Simulation summary

- Al2SbTe4 (P4/nnc): r2SCAN with spin–orbit coupling spin splitting of the valence band 0.00 meV, k-linear spin-splitting coefficient of the valence band 0.00 eV Å, CB spin splitting 0.00 meV, linear spin-splitting coefficient of the conduction band 0.00 eV Å
- RhSbSe (Pca21): r2SCAN with spin–orbit coupling spin splitting of the valence band 34 meV, CB spin splitting 2 meV
- AgCs2H6Rh (P-3m1): r2SCAN with spin–orbit coupling spin splitting of the valence band 0.00 meV, k-linear spin-splitting coefficient of the valence band 0.00 eV Å, CB spin splitting 0.00 meV, linear spin-splitting coefficient of the conduction band 0.00 eV Å
- CeCsF6Rb (P-31c): r2SCAN with spin–orbit coupling spin splitting of the valence band 0.00 meV, k-linear spin-splitting coefficient of the valence band 0.00 eV Å, CB spin splitting 0.00 meV, linear spin-splitting coefficient of the conduction band 0.00 eV Å